Simulation summary

- Mo segregant at the N-terminated Rh(111)/WC-type TaN(0001) coincidence interface, ground-state solute site, one solute per 1.00 nm² of interface, lattice-matched at 16:13 surface cells with a 13.9° twist, TaN strained by 1.5% and 1.5%: r²SCAN (remark: an idealized interface, with no sites tried inside the TaN) minimum Mo-N distance from the solute 2.05 angstrom, minimum Mo-Rh distance from the solute 2.62 angstrom, Bader charge of the molybdenum solute 1.38 e, μ$_{Hirshfeld}$(Mo solute) 0.00 μB, atomic volume of the Mo solute (Voronoi) 12.3 Å³
- isolated Se atom on free-standing pristine single-layer 1H-MoS$_2$: RPBE-D3(0) on r²SCAN+rVV10 geometries (remark: barely checked against measurements) adsorption energy at the most favorable site (isolated-atom reference, positive if exothermic) 1.52 eV
- clean Rh(111), band of the C-C stretch of CH3 bonded to C (one mode per cell) at the reacting site before the step Et* + H* → C2H6 (earlier: C2H6 dissociates at a bond to H), 1.0 nm² per periodic cell: r²SCAN+rVV10 (remark: such values missed their lab check in r2SCAN+rVV10) vibrational frequency in the harmonic approximation 1011 1/cm
- crystalline La$_2$O$_3$ (P-3m1), etch reaction 1/2 La2O3(s) + 3 CH3COOH(g) → La(CH3COO)3(g) + 1.5 H2O(g): RPBE//r²SCAN+rVV10 (remark: only r2SCAN+rVV10 has a lab check's verdict) ΔE$_{overall}$ per atom removed -0.69 eV
- wet acid-etch step in which aqueous H$_3$O⁺ hydrolyses the Si-O bond of Si(CH$_2$CH$_2$CF$_3$)(CH$_3$)$_2$-OSiH$_3$ (silylated oxide or low-k film cluster model), extra explicit waters: 3, etchant: 1 M, mechanism: associative: B3LYP-D4/C-PCM (remark: this method missed its lab check; probably too high, as the hydronium must stay beside the bond) rise in G at 25 °C evaluated between the same two points as the ωB97M-V barrier 108.2 kJ mol⁻¹
- NiSi (Pnma), oxygen trapped by the nickel vacancy, O at a site neighboring 3 Si: r²SCAN+rVV10 on rescaled r²SCAN geometries (remark: not checked against measurements) binding energy E$_b$ between the vacancy and the O interstitial (zero-point vibrations omitted, positive if binding is favourable) 2.21 eV, energy released when the vacancy captures an interstitial O atom (positive if exothermic, with r²SCAN zero-point correction) 2.21 eV
- In-Ga-Zn oxide (amorphous, 1:3:6 metal atomic ratio), O atom (bonded to 1 Ga and 2 Zn; 3.01 Å from the defect) (the higher in shift of 2 such) at an O vacancy holding one H (charge -1; as H on metal; the missing O was bonded to 1 Ga and 2 Zn; nearest metals Ga at 1.8 Å, Zn at 1.9 Å, Zn at 2.5 Å, Ga at 2.9 Å and Zn at 3.4 Å): r²SCAN (remark: not checked against measurements; a learned potential made the glass; it may ionize in a larger cell; metals trap two of the electrons, and in HSE06 such forms are almost never as stable as charge +1; without the cell's charged background, about 0.2 eV higher per unit of positive charge; with the core hole its sign may differ) O 1s binding energy shift without final-state effects, relative to the O average in the defect-free film -0.10 eV, defect-induced initial-state shift in the O 1s binding energy of the same atom 0.26 eV
- the aqueous cleavage of the In-Sb bond of In(OH)2(H2O)-SbH2 (a cluster model of InSb) by water, 3 further explicit waters, in pure water, hydrolysis: PBE0-D3(BJ)/SMD//B3LYP-D4 (remark: this method missed its lab check; B3LYP-D4 and ωB97M-V disagree, so the saddle may be misplaced; the metal has fewer neighbors than in many solids, so may react far more easily than its film; the metal may hold too few waters; ωB97M-V's barriers on metals are below measured ones) log10 of the Eyring rate constant per bond (s⁻¹) in pure water at 25 °C -10.6
- GaN, Al$_\text{Ga}$-Cd$_\text{Ga}$ associate, charge 0, spin 1/2, about Cs symmetry, nucleus: Ga with 4 N at 1.94 to 1.95 Å, 1.95 Å from the atom with the most spin: DD-PBE0 on HSE06 geometries ⁶⁹Ga nuclear quadrupole coupling eQV_zz/h 12.6 MHz, N↑ − N↓ in the atom's Voronoi cell -0.004 electrons
- bare Al(111), ordered monolayer of the phosphonic acid C6H2F5O3P (R-PO(OH)2 → RPO3H* + ½ H2, R = pentafluorophenyl), 3.63 molecules per nm², 2 per cell: optB88-vdW on rev-vdW-DF2 geometries (remark: not checked against measurements; a thicker slab binds a little more weakly) ΔE$_{rxn}$ per molecule (vs uncoated surface + gas, negative if favourable) -3.19 eV
- P42/nmc-phase Hf$_{0.5}$Zr$_{0.5}$O$_2$ whose cation sites are 6.25% Ho and whose O sites are 1.56% vacant, the vacancies compensating the dopant, 0 GPa, Hf$_{15}$Zr$_{15}$Ho$_2$O$_{63}$ quasirandom supercell, single configuration: PBEsol (remark: the same calculation in r2SCAN+rVV10 missed its lab check) energy relative to the polar orthorhombic Pca2_1 phase 18.3 meV per formula unit
- InP, S$_\text{P}$-H$_\text{i}$ associate, charge 0, atom: In with 3 P at 2.55 Å and 1 S at 2.58 Å, 2.6 Å from the defect: HSE06 ΔSCF on r²SCAN geometries (remark: such values missed their lab check, which had only other elements; one k-point can split like atoms by about 0.3 eV) In 3d core-level binding energy shift from the defect-free crystal 0.31 eV
- gaseous Pt(OH)(acac)⁺, cation of: (acetylacetonato)(hydroxo)platinum: ωB97M-V//ωB97X-D3(BJ) ground-state spin multiplicity (2S + 1) 2
- reaction Ir(MeCp)(chd)* → Ir(cyclo[C(CH2)CHCHCHCH])(chd)* + H* on Ir(211) precovered with 5.5 H per nm², 1.82 nm² cell, chd: 1,3-cyclohexadiene: harmonic transition-state theory on rev-vdW-DF2 (remark: this method missed its lab check on clean surfaces' barriers; may be too fast, as any rise to the separated fragments isn't counted) log10 of the reactive uptake coefficient at 300 °C, excluding site blocking by the layer 0.0
- CCHCHC(O)CCHCHC(ads) → CCHCHCCCHCHC(ads) + O(ads) on the Pt(111) surface: harmonic transition-state theory on r²SCAN+rVV10//rev-vdW-DF2 (remark: the same calculation in rev-vdW-DF2 missed its lab check on barriers) log10(k$_1$/s⁻¹), forward step, T = 200 °C -3.6, log10(k$_1$/s⁻¹), forward step, T = 300 °C -0.6, log10(k$_1$/s⁻¹), forward step, T = 400 °C 1.4, log10 of the reverse rate coefficient in s⁻¹ per surface site at 300 °C, for unit coverages of the reacting species 2.4
- amorphous GeSe2, reaction Ge-Se + H2S → Ge-SH + H-Se of one molecule with one Ge-Se bond, at one 2.44 Å bond picked for a low transition state, with the attacked Ge bonded to 2 Se, and the leaving Se to 2 Ge at an angle of 94° to the bond: rev-vdW-DF2 on r²SCAN+rVV10 geometries (remark: barely checked against measurements; a learned potential made the glass; probably about 0.2 eV too low, to judge by coupled cluster on molecules; the attacked bond doesn't fully break) TS energy (relative to the isolated molecule and bare glass) 0.45 eV, activation energy relative to the molecule's lowest-energy state next to the bond 0.57 eV
- GaAs, Cl$_\text{As}$ defect, total spin moment of 0 μB in the +2 charge state and 1 μB in the +1 charge state: DD-r²SCAN (remark: one charge is never the lowest (negative U)) (+2/+1) level relative to the valence band maximum 1.22 eV, (+2/+1) level's depth below the conduction band minimum 0.13 eV
- GaAlSb2 (P-4m2), Ti on Al's site, an ordered alloy: r²SCAN+rVV10 with HSE06 band edges (remark: spin-orbit coupling matters here, and is left out; less sure for a partly filled d or f shell; this method missed its lab check) (+1/0) level relative to the valence band maximum 0.31 eV, (+1/0) level's depth below the conduction band minimum 0.78 eV, (0/−1) level relative to the valence band maximum 0.85 eV, (0/−1) level's depth below the conduction band minimum 0.24 eV
- a-Si$_2$N$_2$O, reaction Si-N + HCl → Si-Cl + H-N of one molecule with one Si-N bond, cleavage of one typical 1.76 Å bond between the attacked Si (bonded to 1 O, 3 N) and N (bonded to 3 Si, at 134° and 139° to the cleaved bond): r²SCAN+rVV10 (remark: barely checked against measurements; a learned potential made the glass; probably about 0.2 eV too low, to judge by coupled cluster on molecules) TS energy (relative to the isolated molecule and bare glass) 2.91 eV, activation energy relative to the molecule's lowest-energy state next to the bond 0.60 eV
- InAl7N8 (Cm), Au on In's site, an ordered alloy: DD-RSH-CAM Au–N nearest-neighbour bond length for charge +2 2.02 angstrom, off-center distance of the Au dopant, charge state +2 0.05 angstrom, Au–N nearest-neighbour bond length for charge +1 2.12 angstrom, off-center distance of the Au dopant, charge state +1 0.02 angstrom, Au–N nearest-neighbour bond length for charge 0 2.11 angstrom, off-center distance of the Au dopant, charge state 0 0.12 angstrom
- amorphous Ga$_2$O$_3$, O atom (bonded to 3 Ga; 2.76 Å from the defect) (the higher in coupling of 2 such) at an O vacancy holding one H (charge +1; as H on metal; the missing O was bonded to 3 Ga; nearest metals Ga at 1.9 Å, Ga at 2.2 Å, Ga at 2.6 Å, Ga at 2.7 Å and Ga at 2.9 Å): r²SCAN (remark: such values missed their lab check; a learned potential made the glass) ¹⁷O C_Q 5.27 MHz, quadrupolar asymmetry parameter η$_Q$ 0.31
- gaseous TeH(NCO), name: hydrido(isocyanato)tellurium: binary-encounter-Bethe (BEB) theory on G0W0 levels//ωB97X-D3(BJ) (remark: this method missed its lab check) maximum total electron-impact ionization cross section 9.96 Å²
- monoclinic HfO2 (P21/c), Ba on Hf's site next to interstitial Cu, charge +1, spin 1, about C1 symmetry, nucleus: Cu with 4 O at 1.90 to 1.93 Å and 2 Hf at 2.55 to 2.56 Å, part of the defect and with the most spin: DD-PBE0 on HSE06 geometries (remark: transition-metal guests' couplings missed their lab check; much of the isotropic part may be the PAW potential's error; the orbital term is left out, and may be large) ⁶³Cu isotropic hyperfine constant -183 MHz
- hydroxylated (111) surface of MgO bearing 13.1 bridging OH groups per nm², following uptake of 6.6 HCl molecules per nm², 0.92 nm² slab cell: r²SCAN+rVV10 (remark: a rebuilt layer, which a real surface needn't reach; from a provisional projection) initial-state average ICOHP of the back bonds to Mg left unbroken, for surface O that gains 1 added H neighbors -1.41 eV, back-bond strength as mean ICOHP after modification, intact O–Mg bonds of surface O bonded to 1 added H -1.02 eV